## Sr2N2Cl in C2/c
PBEsol results
average nearest-neighbor distance at the 5-coordinate Sr site: 2.604 angstrom

## NbBiSr$_{2}$O$_{6}$ in C2/m, no. 12
HSE06 results
average nearest-neighbor distance at the 5-coordinate Sr site: 2.558 angstrom